Computed values

## Ti2W3 (R-3m), under biaxial strain of +3% in the (0001) plane
LDA results
remark: without LO-TO splitting
highest zone-center phonon: 272 cm-1

## B2PAs (I-42d), -3% uniaxial strain parallel to [110]
PBEsol results
remark: without LO-TO splitting
highest zone-center phonon: 811 cm-1

## CdPbF6 (R-3), under biaxial strain of -1.5% in the (0001) plane
r²SCAN results
remark: without LO-TO splitting
highest zone-center phonon: 540 cm-1

## C54 titanium disilicide
LDA results
remark: without LO-TO splitting
highest zone-center phonon: 445 cm-1

## nickel disilicide (Fm-3m), under biaxial strain of +2.25% in the (110) plane
HSE06 results
remark: without LO-TO splitting
highest zone-center phonon: 340 cm-1

## MgSc2Hf (P4/mmm)
PET-MAD-S 1.6 (machine-learned potential) results
remark: without LO-TO splitting
highest zone-center phonon: 223 cm-1

## Cd2Sn2S3Se (Cm)
PBEsol results
remark: without LO-TO splitting
highest zone-center phonon: 226 cm-1

## 3R-Lu2CCl2, external pressure of 4.5 GPa
LDA results
remark: without LO-TO splitting
highest zone-center phonon: 575 cm-1